Calculated properties

DFT (r2SCAN) predicts that YAuGa2 in Cmcm has a Ga 4p electron count per atom (filled states) of 2.3 and a centre of gravity of the occupied Ga 4p states with respect to the Fermi energy of -3.58 eV.
hybrid DFT (HSE06) predicts that NaPbInCl6 in P-31c has a computed bandgap energy of 4.06 eV.
DFT (r2SCAN) predicts that orthorhombic Cu$_2$Ni$_2$La$_3$Ge$_2$Si$_2$ in Immm has an abs. cross section per particle volume (small sphere in water, 400–700 nm) of 18 μm²/μm³ and an abs. cross section per particle volume (small sphere in water, 700–1350 nm) of 7.2 μm²/μm³.
r²SCAN+U predicts that monoclinic silver chromium fluoride Ag$_3$CrF$_7$ in Cm has a principal EFG component V$_{zz}$ at the Cr site of 2.08 ×10²¹ V/m², an EFG asymmetry parameter η at the Cr site of 0.06, a magnitude of e²qQ/h at the Cr site of 7.55 MHz and a highest ν$_{NQR}$(Cr) of 3.78 MHz.
DFT (r2SCAN) gives orthorhombic Pr$_2$NCl$_3$ in Ibam a mean net atomic charge of Pr from Bader analysis of 2.05 e, a mean net atomic charge of N from Bader analysis of -1.71 e and a mean net atomic charge of Cl from Bader analysis of -0.79 e.
r²SCAN+rVV10 gives orthorhombic La$_3$N$_2$Cl$_3$ in Cmcm an average Bader volume per La atom of 20.9 Å³, an average Bader volume per N atom of 15.8 Å³ and an average Bader volume per Cl atom of 27.9 Å³.
DFT (r2SCAN) predicts that orthorhombic Th-In compound Th$_3$In$_5$ in Cmcm has a Th 6d electron count per atom (filled states) of 2.9, a centre of gravity of the occupied Th 6d states with respect to the Fermi energy of -1.92 eV, a Th 5f electron count per atom (filled states) of 0.4, a centre of gravity of the occupied Th 5f states with respect to the Fermi energy of -1.18 eV, an In 5s electron count per atom (filled states) of 1.1 and a centre of gravity of the occupied In 5s states with respect to the Fermi energy of -5.52 eV.
r²SCAN+rVV10 predicts that Y2InCl7 in Pnma has an electron effective mass along the b axis of 0.87 m₀, an electron m* (∥ c) of 1.9 m₀ and an electron mass parallel to the a-axis of 11 m₀.
DFT (r2SCAN) gives Sr₂CdWO₆ (strontium cadmium tungsten oxide) in P2₁/c, monoclinic a computed spin-orbit-corrected direct band-gap energy of 3.59 eV.
DFT (r2SCAN) predicts that triclinic IrP$_2$O$_7$ in P$\bar{1}$ has a 44 component of the elastic stiffness tensor in Voigt notation of 76.0 GPa, a 55 component of the elastic stiffness tensor in Voigt notation of 68.2 GPa, a 66 component of the elastic stiffness tensor in Voigt notation of 34.0 GPa, a 14 component of the elastic stiffness tensor in Voigt notation of 7.4 GPa, a 15 component of the elastic stiffness tensor in Voigt notation of 17.6 GPa and a 16 component of the elastic stiffness tensor in Voigt notation of -22.3 GPa.
r²SCAN+U gives monoclinic sodium lanthanum tungsten oxide NaLa$_2$WO$_6$ in P2$_1$/c an electron effective mass along the b axis of 3.2 m₀, an electron effective mass m* along a direction tilted 23° from the reciprocal axis a* of 11 m₀ and an effective electron mass at 4° to the [10$\bar{1}$] direction of 24 m₀.
hybrid DFT (HSE06) gives CsRb2KI4 in P2/m a computed minimum direct band gap of 4.89 eV, a computed electronic band gap E$_g$ with SOC included of 4.55 eV and a computed spin-orbit-corrected direct band-gap energy of 4.55 eV.
DFT (r2SCAN) gives YNi4Sb2 in P42/mnm an Y 4d electron count per atom (filled states) of 2.4, a centre of gravity of the occupied Y 4d states with respect to the Fermi energy of -2.91 eV, a Ni 3d electron count per atom (filled states) of 9.0, a centre of gravity of the occupied Ni 3d states with respect to the Fermi energy of -1.78 eV, a Sb 5s electron count per atom (filled states) of 1.5 and a centre of gravity of the occupied Sb 5s states with respect to the Fermi energy of -10.63 eV.
r²SCAN+rVV10 predicts that BaMnSi in P4/nmm (remark: metallic, and in good metals electrons carry most of the heat) has a K/G of 1.33, a P-wave velocity V$_P$ of 3.68 km/s, a transverse sound velocity of 2.25 km/s, a mean acoustic wave velocity of 2.49 km/s, a Debye temperature of 252 K and a κ$_{ph}$,min of 0.53 W/m·K.
DFT (r2SCAN) predicts that trigonal Ag-Zn compound Ag$_2$Zn in P$\bar{3}$m1 has a Drude plasma energy ħΩ_p of 9.19 eV, a root-mean-square Fermi velocity of 13.9 ×10⁵ m/s, an interconnect figure of merit ρλ of 8.27 ×10⁻¹⁶ Ω m², a lowest plasma frequency ω$_p$ of 8.74 eV, a largest principal value of ω$_p$ of 9.41 eV and a resistivity scaling figure of merit ρλ for the best axis of 8.07 ×10⁻¹⁶ Ω m².
DFT (r2SCAN) gives MgPd5Cu2 in I4/mmm a mean net atomic charge of Mg from Bader analysis of 1.61 e, a mean net atomic charge of Pd from Bader analysis of -0.38 e and a mean net atomic charge of Cu from Bader analysis of 0.14 e.
DFT (r2SCAN) gives rhombohedral lithium platinum antimonide Li$_2$Pt$_3$Sb$_2$ in R3m a N(E$_F$) of 0.43 per eV per atom.
DFT (r2SCAN) gives Zn4Ga in C2/m a N(E$_F$) of 0.23 per eV per atom.
r²SCAN+rVV10 gives orthorhombic strontium rhodium antimonide Sr$_3$RhSb$_2$ in Pnma an average Bader volume per Sr atom of 21.7 Å³, an average Bader volume per Rh atom of 28.6 Å³ and an average Bader volume per Sb atom of 46.7 Å³.
DFT (r2SCAN) gives tetragonal Mg-Co-Sn compound MgCoSn$_4$ in P4/mmm a V/N of 23.8 Å³/atom.
DFT (r2SCAN) gives La5AuGa2 in I4/mcm a ΔE$_f$ of -0.56 eV per atom.
DFT (r2SCAN) predicts that TiNi4Ga3 in P4/mmm has a V/N of 12.2 Å³/atom.
DFT (r2SCAN) gives NbAu in P4/mmm an abs. cross section per particle volume (small sphere in water, 400–700 nm) of 16 μm²/μm³ and an abs. cross section per particle volume (small sphere in water, 700–1350 nm) of 5.0 μm²/μm³.
DFT (r2SCAN) predicts that TmFe₄B (thulium iron boride) in P6/mmm, hexagonal has an unscreened Drude plasma energy of 3.43 eV, a lowest unscreened intraband plasma energy over electric-field directions of 2.77 eV, a first (lowest) plasmon energy of 9.30 eV, a localized surface plasmon resonance quality factor −ε$_1$/ε$_2$ at 633 nm of 0.14, a solar absorptance of an opaque sample of 40 % and a visible light transmittance of a 10 nm film of 22 %.
r²SCAN shifted to the HSE06 gap predicts that orthorhombic TaCu$_3$Se$_2$S$_2$ in Cmm2 has a refractive index in the long-wavelength limit of 2.55, an ε$_∞$ of 6.49, an index of refraction at 589 nm of 2.74, a long-wavelength refractive-index anisotropy of 0.048, a Δn(589 nm) of 0.061 and an Abbe number of 9.7.
DFT (r2SCAN) predicts that VPd4Pt3 in Immm has a magnetization M of 0.00 Bohr magnetons per atom.
DFT (r2SCAN) gives orthorhombic manganese ruthenium arsenide MnRuAs in Pnma an As 4p electron count per atom (filled states) of 3.7 and a centre of gravity of the occupied As 4p states with respect to the Fermi energy of -5.15 eV.
DFT (r2SCAN) predicts that La3Pt3Zn in Cmcm has a ΔE$_f$ of -1.08 eV per atom.
DFT (r2SCAN) predicts that monoclinic barium platinum tin antimonide BaPt$_2$SnSb in P2$_1$/m has a ΔE$_f$ of -0.88 eV per atom.
r²SCAN+rVV10 predicts that triclinic C$_{21}$H$_{25}$NO$_6$ in P1 has a 45 component of the elastic stiffness tensor in Voigt notation of 0.2 GPa, a 46 component of the elastic stiffness tensor in Voigt notation of 0.1 GPa and a 56 component of the elastic stiffness tensor in Voigt notation of 1.3 GPa.
DFT (r2SCAN) predicts that Sr3IrZn3 in C2/m has a bulk modulus B$_0$ of 36 GPa.
DFT (r2SCAN) gives monoclinic rubidium americium oxide Rb$_2$Am$_3$O$_6$ in C2/m a mean net atomic charge of Rb from Bader analysis of 0.83 e, a mean net atomic charge of Am from Bader analysis of 2.07 e and a mean net atomic charge of O from Bader analysis of -1.31 e.